HSE06 ΔSCF on r2SCAN+rVV10 geometries run on bare (010) β-Ga2O3, surface Ga atom (bonded to 5 O; 1.8 Å below the adsorbate-free surface's top heavy atom) beside reacted WF6 (split into F5W (on Ga and O) and F (on Ga)), at a coverage of 0.73/nm² (remark: its lab check passed, but had no case like this; the surface is metastable, as it has a lower form; its calibration, in a metal, may not carry over; other products may be lower) finished: Ga 2p3/2 BE (vs. E_vac of the adsorbate-free surface, one-point calibration to experiment) = 1123.63 eV
HSE06-D3//r2SCAN+rVV10 run on HfCp(NMe2)3 adsorbed on fluorinated bixbyite Y2O3(111), with 3.1 bridging F per nm², intact molecule, surface coverage 0.52 nm^-2 (remark: not checked against measurements) finished: binding energy to the surface (negative if bound) = -2.08 eV
r2SCAN on HSE06 geometries run on BN in F-43m, C on B's site next to O on N's site, charge +1, spin 1/2, about C3v symmetry, nucleus: B with 1 O at 1.53 Å and 3 N at 1.53 to 1.55 Å, 2.91 Å from the atom with the most spin, mean of 3 alike (remark: in a test radical the isotropic part was over 25% off the all-electron value) finished: ¹¹B Fermi contact term A_iso = -1.28 MHz, ¹¹B anisotropic hyperfine constant b (A∥ = a + 2b) = 1.07 MHz
rev-vdW-DF2 run on the reaction CH3OH* → CH3* + OH* on Mo(110) precovered with 2.3 acac per nm², 1.75 nm² cell, acac: acetylacetonate (remark: this method missed its lab check on clean surfaces' barriers; the layer has a lower arrangement that the search missed; the barrier may be too low, as DFT didn't follow the whole path) finished: barrier height from the adsorbed reactant to the transition state = 1.18 eV, transition-state energy relative to the gas-phase reactant = 0.33 eV
HSE06 hybrid DFT run on argutite (GeO2), O-site vacancy neighboring an Al substitutional on Ge (VO–AlGe), charge 0, spin 1/2, about C2v symmetry, nucleus: Al with 5 O at 1.77 to 1.86 Å, part of the defect, 3.72 Å from the atom with the most spin (remark: this charge is never the stable one; the isotropic part lacks core polarization) finished: isotropic hyperfine parameter a for ²⁷Al = 3.29 MHz, b(²⁷Al) = (A∥ − A_iso)/2 = 1.27 MHz
DD-PBE0 on HSE06 geometries run on HfSiO4 in I41/amd, #141, P substitutional on Si neighboring a F substitutional on O (PSi–FO), q = +1, S = 1/2, approximate Cs symmetry (remark: this charge is never the stable one) finished: total fluorine spin population = 0.00 electrons, total hafnium spin population = 0.02 electrons, total oxygen spin population = 0.45 electrons, total phosphorus spin population = 0.50 electrons, total silicon spin population = 0.02 electrons
r2SCAN-D4/SMD//B3LYP-D4 run on aqueous cleavage of the Si-O bond of Si(OH)3-OAs(OH)2 (a cluster model of arsenic-doped oxide) by OH⁻ with N(CH3)4⁺, with 3 extra water molecules treated explicitly, 1 mol L⁻¹ preassembled etchant, via an associative pathway (remark: this method missed its lab check) finished: ΔGRC relative to isolated reactants (T = 25 °C) = -30.9 kJ/mol, activation free energy ΔG‡ from the isolated reactants to TS1 at 25 °C (H transfer with formation of the Si-O bond) = 12.5 kJ/mol, Gibbs energy of the addition intermediate at 25 °C measured from the isolated reactants = 2.7 kJ/mol, Gibbs free energy of TS2 (Si–O bond cleavage) relative to the separated reactants at 25 °C = 10.9 kJ/mol, product-complex free energy at 25 °C, referenced to the free reactants = -28.1 kJ/mol
HSE06 hybrid DFT run on 4H-SiC, Sc substitutional on Si neighboring a B substitutional on Si (ScSi–BSi), ground-state configuration in each charge state (remark: not checked against measurements) finished: formation energy relative to the unstrained crystal at -1.5% hydrostatic volume strain, defect charge 0 = -13 meV, formation energy relative to the unstrained crystal at +1.5% hydrostatic volume strain, defect charge 0 = 2 meV, ΔE_form (-2% biaxial strain, (001) plane, q = 0) = -122 meV, ΔE_form (+2% biaxial strain, (001) plane, q = 0) = -65 meV, change in defect formation energy at -1% strain under uniaxial stress along [100] for charge state 0, most favorable orientation = -151 meV, change in defect formation energy at +1% strain under uniaxial stress along [100] for charge state 0, most favorable orientation = -105 meV
HSE06 ΔSCF on r2SCAN+rVV10 geometries run on bare monoclinic ZrO2(-111), surface O atom (bonded to 3 Zr, and to Si of the adsorbate; 0.4 Å below the adsorbate-free surface's top heavy atom) beside intact adsorbed Si(OEt)4, coverage 0.75 per nm² (remark: its lab check passed, but had no case like this) finished: O 1s BE (vs. E_vac of the adsorbate-free surface, one-point calibration to experiment) = 535.95 eV, XPS chemical shift of O 1s from the substrate component = 0.77 eV
HSE06 hybrid DFT run on diamond (C), native C interstitial neighboring substitutional As (C_i–As_C), charge 0, spin 1/2, about Cs symmetry, nucleus: C with 3 C at 1.33 to 1.40 Å, part of the defect and with the most spin (remark: its atoms moved far from the named sites) finished: ¹³C isotropic hyperfine parameter a_iso = 80.4 MHz, anisotropic ¹³C HFC A_aniso (A∥ = A_iso + 2A_aniso) = 78.9 MHz, net unpaired spin inside the atomic Voronoi polyhedron = 0.661 electrons, s-orbital spin population in the atom's PAW sphere = 0.025 electrons, atomic p spin population ρp (PAW sphere) = 0.425 electrons
HSE06 hybrid DFT run on Aurivillius-phase SrBi2Ta2O9 in Cmc21, #36, Ba substitutional on Bi (BaBi) finished: closest barium–oxygen distance, charge state +3 = 2.61 angstrom, Δr(Ba) from the lattice site, q = +3 = 0.93 angstrom, closest barium–oxygen distance, charge state +2 = 2.68 angstrom, Δr(Ba) from the lattice site, q = +2 = 0.87 angstrom, closest barium–oxygen distance, charge state -1 = 2.62 angstrom, Δr(Ba) from the lattice site, q = -1 = 0.58 angstrom
binary-encounter-Bethe (BEB) theory on Hartree-Fock orbitals with an ωB97M-V threshold run on gaseous Ga(SH)3, name: tris(sulfanyl)gallium (remark: this method missed its lab check) finished: peak total electron-impact ionisation cross-section = 14.3 Å²